Calculated properties

Within DFT-r2SCAN, the Cl_C defect (site 3 of 8) in 24R-SiC (Cl doping level: 3.12%) (remark: doubtful: the cell, or its vacuum, may be too small for this result) is found to have a mean distance from the doped site to its 4 nearest neighbours of 2.372 Å.
Within r2SCAN+rVV10, Mo₂SSe₂Te (space group No. 8) is found to have a hole mass (harmonic mean over directions) of 1.219 m_e.
Within vdW-DF2, the Pb_In defect (next to 1 P and 3 S) in In₅P₃S₃ (space group No. 6) (1 out of 15) (remark: doubtful: it includes the strain energy of another functional's geometry) is found to have a substitution energy of 1.1 eV.
The neutral V_Al defect in a sheet of CoAlCl₆ (calculated in a cell of 32 atoms) was studied in DFT-PBEsol (remark: doubtful), where its electron affinity equals 6.8 eV.
Within DFT-r2SCAN, La₃Tl₄Sn₂ (space group No. 12) is found to have a formation energy of -0.6 eV per atom.
The neutral Mg_Cr defect in Mg₂Cr₃GaS₈ (space group No. 166) (calculated in a cell of 28 atoms) was studied in DFT-r2SCAN (remark: not the ground state), where its net spin moment of the cell equals 14 μB and its largest spin moment on one atom equals 2.888 μB.
Within HSE03, the S_Se defect (site 1 of 3) in a sheet of W₂Se₃Te (S doping level: 16.7%) is found to have a calculated widest gap near the Fermi level of 0.233 eV and a calculated gap between filled and empty levels of 0.233 eV.
HfZr₅Fe₈In₂ (space group No. 12) was studied in PET-OMat-S (machine-learned potential), where its formation energy equals -0.2 eV per atom.